First-principles data

LiNbO2 (space group P63/mmc) (-1% uniaxial strain along [11-20]) was studied in DFT-PBEsol, where its energy relative to the unstrained cell equals 1.226 meV/atom and its uniaxial stress, positive in tension equals -4.201 GPa.
Within DFT (r2SCAN), orthorhombic CdZn₂S₃ (space group Imm2, No. 44) is found to have a density of 4.404 g/cm³, a mean distance to the nearest neighbour of 2.365 Å, a lattice constant a of 3.900 Å, a lattice constant b of 11.77 Å, a lattice constant c of 5.576 Å and a mean distance from the S site to its 4 nearest neighbours of 2.405 Å.
tetragonal SrGaP (space group P4/nmm, No. 129) was studied in SevenNet-l3i5 (machine-learned potential) (remark: without LO-TO splitting), where its highest zone-center phonon frequency equals 393 cm⁻¹.
Within PET-MAD-S 1.6 (machine-learned potential), rhombohedral In₂TeS (space group R3m, No. 160) is found to have an elastic constant C44 of 19.94 GPa, a Poisson's ratio (Hill average) of 0.303, a longitudinal speed of sound in a polycrystal of 3.420 km/s, a transverse speed of sound in a polycrystal of 1.817 km/s and an elastic Debye temperature of 200.7 K.